ZnNi2O4 (space group I41/amd, no. 141), double counting: following, bands: pbesol, kelvin: 600 by PBEsol+DMFT at 600 K → relative spectral weight of the magnetic ions at the poorer edge of that gap 0.00 %
Na2CoP2O7 (space group P-421m, no. 113) by r2SCAN+U+rVV10 → net magnetic moment μ 0.00 Bohr magnetons per atom
Mo5B3 (space group I4/mcm) by r2SCAN → bulk modulus K 310 GPa
SnNbO3 (space group P-1, no. 2) by r2SCAN+rVV10 → formation energy per atom -2.33 eV/atom